RuCoAl4 (space group R-3m), neutral Co-on-Al antisite (10-fold site), 24-atom cell; PBE; density of states within about 0.4 eV of the Fermi energy 0.576 states/eV per atom; spin polarisation of the electronic states near the Fermi level -16.25 %; net spin magnetisation per cell 1.746 μ_B; largest local magnetic moment (spin contribution) 1.288 μ_B
AlGaInAsSb2 (space group No. 21); PBEsol; density of states within about 0.4 eV of the Fermi energy 0.378 states/eV per atom
TiWSe4 (space group No. 51); rev-vdW-DF2; density of states within about 0.4 eV of the Fermi energy 0.549 states/eV per atom
AgZr2, slab model of the (001) surface, around 12 Å in thickness; optB86b-vdW; density of states within about 0.2 eV of the Fermi energy 1.357 states/eV per atom
SnNaN (space group No. 186), substitutional Sb on the Sn site (SbSn), site fraction 1/8; PBE+D3; calculated maximum bandgap in the neighbourhood of the Fermi energy 0.886 eV; calculated occupied-unoccupied gap 0.000 eV
ordered Zr0.5Ti0.5Se2 (space group No. 10), two-dimensional structure, number of layers: 1; PBE+D3(BJ); E_form -1.1 eV per atom
ZnHg3Cd2Te6 (space group No. 8); Stillinger-Weber (force field); Voigt–Reuss–Hill shear modulus 17.18 GPa; aggregate Young's modulus Y (VRH) 45.61 GPa; νH 0.328; longitudinal acoustic velocity (polycrystalline average) 3.098 km s⁻¹; aggregate shear-wave velocity VS 1.568 km s⁻¹; elastic-constant Debye temperature TD 163.4 K
Ga3In5Te2Se2S4 (space group No. 156); PBE+D3(BJ); ρ 5.061 g/cm^3; average distance from each atom to its closest neighbor 2.584 angstrom; a-axis lattice constant 3.932 angstrom; c 32.45 angstrom; mean separation ⟨d⟩ between indium and its 4 closest neighbors 2.631 angstrom; mean separation ⟨d⟩ between gallium and its 4 closest neighbors 2.562 angstrom
ordered InAs0.25Sb0.75 (space group No. 115), neutral vacant As site (VAs), 32-atom simulation cell, with respect to the elemental phases; PBE (remark: doubtful); E_f 2.0 eV
CsCl-type CaHg (space group Pm-3m), Al substituting for Hg, 1 in 16; MACE-MPA-0 (machine-learned potential); energy of substitution 0.7 eV
monoclinic zirconium(IV) oxide, (0 1 0) facet, 10.4 Å thin film; PBE; VBM depth below vacuum 3.6 eV
Ti3Hf3C2N4 (space group No. 8), substitutional Pb on the Ti site (PbTi) (next to 1 C and 5 N), site fraction 1/9; r2SCAN; a-axis lattice constant 10.53 angstrom; lattice parameter b 3.174 angstrom; c 8.976 angstrom; average distance from the dopant site to its 6 nearest neighbors 2.436 angstrom; change in cell volume per atom 3.715 %
MoWS2Se2 (space group No. 6), two-dimensional structure, 2-layer slab; LDA; mh* (harmonic average over directions) 1.206 m₀
Sn3MoS8 (space group No. 166), substitutional Sb on the Sn site (SbSn), site fraction 1/6; TPSS (remark: doubtful: it includes the strain energy of another functional's geometry); energy of substitution 0.4 eV
Li4SiCPN3 (space group Amm2); PBEsol (remark: doubtful: the cell and its end members may not have kept one structure); mixing energy relative to Li4C2PN3 and Li4Si2PN3 in the Amm2 structure 21.00 meV atom⁻¹
α-Ti (space group P63/mmc), (11-20) surface, 10.3 Å film; LDA (remark: doubtful); density of states within about 0.2 eV of the Fermi energy 1.212 states/eV per atom